Calculated properties

| Formula | Symmetry | System | Theory | Remark | Result | experimental value |
|---|---|---|---|---|---|---|
| Cd2 Pb3 Te5 | No. 166 | - | r2SCAN meta-GGA | - | formation energy from the elements -0.46 eV per atom | - |
| Au1 Rh7 | No. 225 | under uniaxial strain of -1.2% in the [110] direction | GFN1-xTB (tight binding) | - | atomic volume 14.7 Å^3/atom | - |
| Al2 Fe3 Ti1 | No. 123 | - | PET-OMat-S (machine-learned potential) | - | G_Hill 85.73 GPa; Young's modulus (Voigt–Reuss–Hill average) 218.3 GPa; stiffness matrix element C11 244.5 GPa; stiffness matrix element C12 108.7 GPa; stiffness matrix element C13 120.2 GPa; stiffness matrix element C33 258.5 GPa | - |
| B2 Ir2 Sn1 | No. 139 | - | HSE06 hybrid DFT | - | theoretical bandgap 0.00 eV | - |
| scandium oxybromide (ScOBr) | No. 59 | - | rev-vdW-DF2 | - | electron effective mass m* 1.58 m_e | - |
| Ti2Ag3Al3 | Pmmm | on the lattice of Ti2Zn3Al3 | DFT-LDA | - | density of states N(E) averaged over approximately E_F ± 0.2 eV 0.712 states/eV per atom | - |
| Fe1 In1 O4 | No. 109 | fixed FeAlO4 cell | HSE12s | - | theoretical bandgap 1.32 eV | - |
| Al6 S1 Se3 Te2 | No. 156 | +2% (0001) biaxial strain | HSE06+D3 | - | theoretical E_g^dir 2.097 eV; m_h* (harmonic average over directions) 0.563 m_e; ΔE vs. the undeformed cell 6.797 meV/atom; ⟨σ_∥⟩ (tension positive) 2.027 GPa | - |
| Bi2 Se3 Sn3 Te3 | No. 12 | +1% (010) biaxial strain | DFT (PBEsol) | - | atomic volume 30.7 Å^3/atom | - |
| Ga3 In5 S1 Se7 | No. 156 | under 2 GPa | r2SCAN+D4 | - | theoretical E_g^dir 0.917 eV | - |
| Ba1 Cd2 P2 | No. 164 | +3% (11-20) biaxial strain, out-of-plane dimension fixed | DFT (PBEsol) | - | lowest optical-branch frequency at the BZ center (negative for an imaginary mode) 61.75 cm-1 | - |
| LiVPb2O6 | R3 | - | HSE06 hybrid DFT | - | theoretical bandgap 1.28 eV | - |
| Ca2 N3 P1 Sn1 Zr1 | No. 6 | - | HSE06 hybrid DFT | doubtful | theoretical bandgap 0.27 eV | - |
| V4W3 | I4/mmm | +3.6% shear strain between [110] and [001] | N12 | - | density of states N(E) averaged over approximately E_F ± 0.2 eV 1.002 states/eV per atom | - |
| C4 S6 | No. 14 | -3% (010) biaxial strain | DFT-LDA | - | theoretical bandgap 1.66 eV | - |
| SC16 GaAs | Pa-3 | - | optPBE-vdW | - | G_Hill 39.35 GPa; Young's modulus (Voigt–Reuss–Hill average) 95.33 GPa; stiffness matrix element C11 105.8 GPa; stiffness matrix element C12 29.67 GPa; stiffness matrix element C44 40.21 GPa; Poisson's ratio from the Hill-averaged bulk and shear moduli 0.211 | GaAs (F-43m): Young's modulus = 117 GPa; GaAs (phase not stated): shear modulus = 46.6 GPa (isotropic average); GaAs (sphalerite, F-43m): Poisson's ratio = 0.29 |